Simulation summary

Formula; Space group; Theory; Bulk modulus [GPa]; measured
hexagonal intermetallic ScZrNi6; P-6m2, #187; r²SCAN; 172; -
tetragonal Ta7Si5As6Se; P-4m2, #115; r²SCAN; 170; -
TiAl3; I4/mmm; r²SCAN; 116; TiAl3 (tI8, I4/mmm): bulk modulus 105.6 GPa (polycrystal, average of single-crystal constants)
tetragonal intermetallic Li2Ru4Ga3; I4/mmm, #139; r2SCAN+rVV10; 83; -
triclinic FrLi3Al8Sb4Te8; P1, #1; r2SCAN+D4; 37; -
tetragonal intermetallic Gd2RhAg; P4/mmm, #123; r²SCAN; 84; -
monoclinic Ti4WC4N; C2/m, #12; r²SCAN; 296; -
trigonal ZrMo3O8 (zirconium molybdenum oxide); P-3m1, #164; r²SCAN; 208; -